First-principles data

The reaction [C2H3O2]* + HfCl4 → Cl* + [C2H3O2]HfCl3* at a full inhibitor layer of acetic acid (bound by AcOH + OH* → C2H3O2* + H2O; 5.7 per nm²) on model of the native oxide film on cobalt, wurtzite CoO(0001) with bridging OH at a surface density of 5.7 nm⁻² (1.40 nm² cell, gas at 10 Pa) was studied in transition-state theory on optB88-vdW//r2SCAN+rVV10 (remark: not checked against measurements; a higher saddle may lie on the way; an unconfirmed saddle; this method nearly closes the oxide's gap; with estimated vibrations), where its Arrhenius activation energy referenced to the adsorbed state at 250 °C equals 0.35 eV, its log k (base 10, k in s⁻¹) for the surface reaction from the adsorbed state at 250 °C equals 9.7 and its log10 of forward reaction events per site per second at 250 °C, disregarding the reverse reaction equals 0.5. The reaction O-H* + Ru(C6H6)(chd) → O-Ru(C6H6)(chd·H)* (Ru(C6H6)(chd) = (benzene)(1,3-cyclohexadiene)ruthenium) on a-Ta2O5 with an OH site density of 4.7 sites/nm² (1.27 nm² cell, gas at 10 Pa) was studied in transition-state theory on rev-vdW-DF2//r2SCAN+rVV10 (remark: this method missed its lab check on sticking probabilities; a lower path may exist; one patch of a glass that a learned potential made; the slab has a lower form), where its Arrhenius activation energy referenced to the adsorbed state at 250 °C equals 0.49 eV, its log k (base 10, k in s⁻¹) for the surface reaction from the adsorbed state at 250 °C equals 7.8 and its log10 of forward reaction events per site per second at 250 °C, disregarding the reverse reaction equals 2.1. Within transition-state theory on rev-vdW-DF2//r2SCAN+rVV10, the reaction [C2H3O2]* + MoCl5 → Cl* + [C2H3O2]MoCl4 at a full inhibitor layer of acetic acid (bound by AcOH + OH* → C2H3O2* + H2O; 3.4 per nm²) on amorphous SiO2 with 4.1 OH per nm² (1.45 nm² cell, gas at 10 Pa) (remark: not checked against measurements; from a constrained structure, not a true saddle; one patch of a glass that a learned potential made; the slab has a lower form; with estimated vibrations) is found to have an Arrhenius activation energy referenced to the adsorbed state at 400 °C of 1.84 eV, a log k (base 10, k in s⁻¹) for the surface reaction from the adsorbed state at 400 °C of -0.6, a log10 of the rate constant of the reverse reaction in s⁻¹ at 400 °C of 0.7 and a lg of the reactive collision probability at the surface at 400 °C of -11.1. The reaction MoOCl4 → MoOCl3* + Cl* on bare a-Al2O3 (1.11 nm² cell, gas at 10 Pa) was studied in transition-state theory on optB88-vdW//r2SCAN+rVV10 (remark: r2SCAN+rVV10 missed its lab check on sticking probabilities; one patch of a glass that a learned potential made; the adsorbed molecule has a nearly broken bond), where its Arrhenius activation energy referenced to the adsorbed state at 250 °C equals 0.81 eV and its log k (base 10, k in s⁻¹) for the surface reaction from the adsorbed state at 250 °C equals 5.1. Within transition-state theory on optB88-vdW//r2SCAN+rVV10, the reaction Hf(NMe2)4 → C8H23HfN4* + H* (by C-H scission; Hf(NMe2)4 = tetrakis(dimethylamido)hafnium) at a full inhibitor layer of HCOOH (bound by HCOOH → CHO2* + ½ H2; 7.4 per nm²), less one molecule per cell, on bare W(110) surface (1.48 nm² cell, gas at 10 Pa) (remark: not checked against measurements; with estimated vibrations) is found to have an Arrhenius activation energy referenced to the adsorbed state at 250 °C of 0.94 eV, a log k (base 10, k in s⁻¹) for the surface reaction from the adsorbed state at 250 °C of -0.5, a log10 of the rate constant of the reverse reaction in s⁻¹ at 250 °C of 10.3 and a lg of the reactive collision probability at the surface at 250 °C of -10.6. Within transition-state theory on optB88-vdW//r2SCAN+rVV10, the reaction C5H4N* + H2O → pyridine + OH* at a full inhibitor layer of pyridine (bound by pyridine → C5H4N* + ½ H2; 4.7 per nm²) on bare Cu(111) surface (1.48 nm² cell, gas at 10 Pa) (remark: r2SCAN+rVV10 missed its lab check on layers' densities and losses; a higher saddle may lie on the way) is found to have an Arrhenius activation energy referenced to the adsorbed state at 250 °C of 0.87 eV, a log k (base 10, k in s⁻¹) for the surface reaction from the adsorbed state at 250 °C of 2.8, a log10 of the rate constant of the reverse reaction in s⁻¹ at 250 °C of 1.9 and a lg of the reactive collision probability at the surface at 250 °C of -10.0. Within transition-state theory on r2SCAN+rVV10, the reaction Ru(tmm)(CO)3 → Ru(CO)3* + tmm* (Ru(tmm)(CO)3 = tricarbonyl(trimethylenemethane)ruthenium) on bare C54-TiSi2(001) (1.57 nm² cell, gas at 10 Pa) (remark: this method missed its lab check on sticking probabilities; from a constrained structure, not a true saddle; the slab has a lower form; with estimated vibrations) is found to have an Arrhenius activation energy referenced to the adsorbed state at 250 °C of 0.37 eV, a lg(A/s⁻¹) for the forward reaction of the adsorbed reactant, T = 250 °C of 14.7, a log k (base 10, k in s⁻¹) for the surface reaction from the adsorbed state at 250 °C of 11.1, a log10 of the rate constant of the reverse reaction in s⁻¹ at 250 °C of -1.7 and a lg of the reactive collision probability at the surface at 250 °C of 0.0. The reaction N-H* + Ru(tmm)(CO)3 → N-Ru(CO)3(tmm·H)* (Ru(tmm)(CO)3 = tricarbonyl(trimethylenemethane)ruthenium) at a full inhibitor layer of CF3COOH (bound by CF3COOH + NH2* → C2O2F3* + NH3; 3.4 per nm²), less one molecule per cell, on amorphous Si3N4 with surface densities of 4.3 NH2 and 4.3 NH per nm² (1.16 nm² cell, gas at 10 Pa) was studied in transition-state theory on HSE06-D3(BJ)//r2SCAN+rVV10 (remark: not checked against measurements; from a constrained structure, not a true saddle; its edge-sharing tetrahedra may be unusually reactive; one patch of a glass that a learned potential made; the slab has a lower form; the true top may be higher; with estimated vibrations), where its Arrhenius activation energy referenced to the adsorbed state at 250 °C equals 1.24 eV, its log k (base 10, k in s⁻¹) for the surface reaction from the adsorbed state at 250 °C equals 1.2, its log10 of the rate constant of the reverse reaction in s⁻¹ at 250 °C equals 8.3 and its log10 of forward reaction events per site per second at 250 °C, disregarding the reverse reaction equals -6.8. Within transition-state theory on HSE06-D3(BJ)//r2SCAN+rVV10, the reaction [C4H9O3P]H* + Hf(NMe2)4 → [C4H9O3P]Hf(NMe2)3* + HNMe2 (Hf(NMe2)4 = tetrakis(dimethylamido)hafnium) at a full inhibitor layer of butylphosphonic acid (bound by BuPO3H2 + OH* → PC4H10O3* + H2O; 5.6 per nm²) on Cu2O(100) model of the Cu native oxide, with 5.6 bridging OH sites per nm² (1.43 nm² cell, gas at 10 Pa) (remark: not checked against measurements; from a constrained structure, not a true saddle; with estimated vibrations) is found to have an Arrhenius activation energy referenced to the adsorbed state at 250 °C of 5.78 eV, a log k (base 10, k in s⁻¹) for the surface reaction from the adsorbed state at 250 °C of -45.8 and a lg of the reactive collision probability at the surface at 250 °C of -60.6. Within transition-state theory on optB88-vdW//r2SCAN+rVV10, the reaction IMe → C5H7N2* + H* (by C-H scission, on the surface's metal atoms; IMe = 1,3-dimethylimidazol-2-ylidene) on clean TiN(100) (1.16 nm² cell, gas at 10 Pa) (remark: r2SCAN+rVV10 missed its lab check on sticking probabilities) is found to have an Arrhenius activation energy referenced to the adsorbed state at 250 °C of 1.33 eV, a log k (base 10, k in s⁻¹) for the surface reaction from the adsorbed state at 250 °C of -0.2, a log10 of the rate constant of the reverse reaction in s⁻¹ at 250 °C of 1.1 and a lg of the reactive collision probability at the surface at 250 °C of -4.3. The reaction [C4H10O3P]H* + HfCl4 → [C4H10O3P]HfCl3* + HCl at a full inhibitor layer of butylphosphonic acid (bound by BuPO3H2 + OH* → PC4H10O3* + H2O; 3.4 per nm²), less one molecule per cell, on a-TiO2 with an OH site density of 4.1 sites/nm² (1.46 nm² cell, gas at 10 Pa) was studied in transition-state theory on rev-vdW-DF2//r2SCAN+rVV10 (remark: not checked against measurements; an unconfirmed saddle; one patch of a glass that a learned potential made; the reference layer relaxed to a lower form; with estimated vibrations), where its Arrhenius activation energy referenced to the adsorbed state at 250 °C equals 0.64 eV, its log k (base 10, k in s⁻¹) for the surface reaction from the adsorbed state at 250 °C equals 6.9, its log10 of the rate constant of the reverse reaction in s⁻¹ at 250 °C equals 11.6 and its lg of the reactive collision probability at the surface at 250 °C equals 0.0. Within transition-state theory on optB88-vdW//r2SCAN+rVV10, the reaction RuO4 → RuO3* + O* at a full inhibitor layer of ethanethiol (bound by EtSH → C2H5S* + ½ H2; 6.3 per nm²), less one molecule per cell, on bare Ru(0001) (1.57 nm² cell, gas at 10 Pa) (remark: not checked against measurements; an unconfirmed saddle; its electronic state is in doubt; the inhibitors move aside, over an unknown barrier; with estimated vibrations) is found to have an Arrhenius activation energy referenced to the adsorbed state at 250 °C of 0.41 eV and a log k (base 10, k in s⁻¹) for the surface reaction from the adsorbed state at 250 °C of 9.3. The reaction Ge2H6 → GeH2(GeH3)* + H* on clean (100) surface of Si0.5Ge0.5 with p(2×2) ordering of buckled dimers (1.22 nm² cell, gas at 10 Pa) was studied in transition-state theory on r2SCAN+rVV10 (remark: this method missed its lab check on sticking probabilities; a lower path may exist; one random arrangement of the alloy), where its Arrhenius activation energy referenced to the adsorbed state at 250 °C equals 0.17 eV, its lg(A/s⁻¹) for the forward reaction of the adsorbed reactant, T = 250 °C equals 11.6, its log k (base 10, k in s⁻¹) for the surface reaction from the adsorbed state at 250 °C equals 10.0, its log10 of the rate constant of the reverse reaction in s⁻¹ at 250 °C equals -3.2 and its log10 of forward reaction events per site per second at 250 °C, disregarding the reverse reaction equals 3.9. The reaction Si-H* + SiCl4 → Si-Cl* + SiHCl3 on Si(110), with one H on each top Si atom (1.25 nm² cell, gas at 10 Pa) was studied in transition-state theory on optB88-vdW//r2SCAN+rVV10 (remark: r2SCAN+rVV10 missed its lab check on sticking probabilities), where its Arrhenius activation energy referenced to the adsorbed state at 250 °C equals 1.86 eV, its log k (base 10, k in s⁻¹) for the surface reaction from the adsorbed state at 250 °C equals -6.0, its log10 of the rate constant of the reverse reaction in s⁻¹ at 250 °C equals -7.5 and its lg of the reactive collision probability at the surface at 250 °C equals -18.7. The reaction OH* + H2 → H* + H2O on model native oxide of Mo: a-MoO3, 4.1 OH nm⁻² (1.46 nm² cell, gas at 10 Pa) was studied in transition-state theory on HSE06-D3(BJ)//r2SCAN+rVV10 (remark: r2SCAN+rVV10 missed its lab check on barriers; a higher saddle may lie on the way; a lower path may exist; one patch of a glass that a learned potential made), where its Arrhenius activation energy referenced to the adsorbed state at 250 °C equals 1.42 eV, its log k (base 10, k in s⁻¹) for the surface reaction from the adsorbed state at 250 °C equals -2.6, its log10 of the rate constant of the reverse reaction in s⁻¹ at 250 °C equals 11.9 and its lg of the reactive collision probability at the surface at 250 °C equals -18.5. Within transition-state theory on rev-vdW-DF2//r2SCAN+rVV10, the reaction Ge-H* + BCl3 → Ge-Cl* + BHCl2 on Ge(100)-(2×1) with two H per dimer, one on each dimer atom (1.28 nm² cell, gas at 10 Pa) (remark: this method missed its lab check on sticking probabilities) is found to have an Arrhenius activation energy referenced to the adsorbed state at 250 °C of 0.39 eV, a log k (base 10, k in s⁻¹) for the surface reaction from the adsorbed state at 250 °C of 8.9, a log10 of the rate constant of the reverse reaction in s⁻¹ at 250 °C of 8.4 and a lg of the reactive collision probability at the surface at 250 °C of -5.6.